Simulation summary

Compound	System	Method	Remark	Solute segregation energy with respect to the most stable solute site in bulk Mo (negative for attraction) [eV]
C interstitial at the asymmetric Σ17 (1 -5 5)/(-7 -1 1) grain boundary in bcc Mo (misorientation 61.9°)	site at rank 20 of 64 in descending stability according to a machine-learned interatomic potential, solute atoms per area 0.71 nm⁻²	r²SCAN	not checked against measurements	-1.41